Calculated properties

Q: What does r2SCAN meta-GGA give for an In atom (bonded to 6 O; 3.00 Å from the defect) at interstitial H (charge -1; as a hydroxyl; nearest metals Zn at 2.5 Å, Zn at 2.7 Å, In at 2.7 Å, In at 3.0 Å and In at 3.0 Å) in amorphous In-Zn mixed oxide with a molar In-to-Zn ratio of 2:1 (remark: not checked against measurements; a learned potential made the glass; the structure isn't a minimum in HSE06; it may ionize in a larger cell; metals trap two of the electrons, and in HSE06 such forms are almost never as stable as charge +1; includes a lasting rearrangement of the glass; without the cell's charged background, about 0.2 eV higher per unit of positive charge; with the core hole its sign may differ)?
A: The initial-state In 1s binding-energy shift (relative to its element's mean in the defect-free film) is -0.24 eV and the initial-state In 1s binding-energy shift (relative to the same atom without the defect) is 0.10 eV.

Q: What does r2SCAN meta-GGA give for a nearest-neighbor Cl(C)–Ga(Si) pair in 4H-silicon carbide (space group P6_3mc, hexagonal) (4H polytype, charge -2, on the C site with 4 Si at 1.88 to 1.90 Å and the Si site with 4 C at 1.88 to 1.89 Å, atom: Ga with 3 C at 1.94 Å and 1 Cl at 2.30 Å, part of the defect)?
A: The Bader charge of Ga (ground state) is 1.28 e.

Task: estimate the r²SCAN on HSE06 geometries result for a nearest-neighbor Ti(Hf)–O(i) pair in m-hafnia (charge +1, spin 1/2, about C1 symmetry, nucleus: O with 1 O at 1.36 Å and 3 Hf at 2.17 to 2.75 Å, part of the defect and with the most spin) (remark: the sign means little, as η is near 1).
Answer: quadrupole coupling eQVzz/h of ¹⁷O 13.4 MHz

Q: What does r²SCAN-D4//ωB97X-D3(BJ) give for the gas-phase dissociative electron attachment e⁻ + RhCp(NCMe) → Rh(NCMe) + Cp⁻ (NCMe: acetonitrile) (remark: not checked against measurements)?
A: The thermochemical threshold energy at 0 K is 1.99 eV.

Q: What does B3LYP-D4/C-PCM give for the first transition state in the aqueous cleavage of the Si-O bond of Si(NH2)(OH)2-OSiH3 (a cluster model of silicon oxynitride) by H3PO4 with H3O⁺ (3 further explicit waters, etchant at 1 mol/L, its parts already together, associative path; at this point: Si-O forms)?
A: The Si-O distance (bond to the leaving group) is 1.629 Å, the magnitude of the imaginary frequency is 79 cm-1, the Si-O distance (forming bond) is 3.025 Å and the angle between the forming bond and the bond to the leaving group is 80 degrees.

Q: What does ωB97M-V//ωB97X-D3(BJ) give for the reactant complex of the gas-phase protolysis Sc(Me-amd)3 + CH3OH → Sc(Me-amd)2(CH3O) + HMe-amd (singlet; HMe-amd: N,N'-dimethylacetamidine, Me-amd: N,N'-dimethylacetamidinate) (remark: not checked against measurements)?
A: The enthalpy at 298 K relative to the separated reactants is -52.8 kJ/mol.

Task: estimate the transition-state theory with Eckart tunneling on r²SCAN-D4//ωB97X-D3(BJ) result for the gas-phase conversion of the N,N'-dimethylacetamidinate complex Ir(Me-amd)(CO)2 to IrH(Me-amd)(SiHCl2)(CO)2 by oxidative addition of SiH2Cl2 (Me-amd: N,N'-dimethylacetamidinate) (remark: the same calculation in ωB97M-V missed its lab check on rates; may be far slower at low pressure).
Answer: log10 of the rate constant in cm³ molecule⁻¹ s⁻¹ (100 °C, high-pressure limit) -18.5, log10 of the rate constant in cm³ molecule⁻¹ s⁻¹ (200 °C, high-pressure limit) -17.9, log10 of the rate constant in cm³ molecule⁻¹ s⁻¹ (300 °C, high-pressure limit) -17.4 and log10 of the rate constant in cm³ molecule⁻¹ s⁻¹ (400 °C, high-pressure limit) -17.1

Q: What does PBEsol at r²SCAN's lattice give for a nearest-neighbor N(P)–Te(P) pair in GaP (gallium phosphide) (charge +1, Cs symmetry, local vibrational mode: the 3rd highest of 3)?
A: The harmonic wavenumber (64-site cell, one k-point) is 468 cm-1.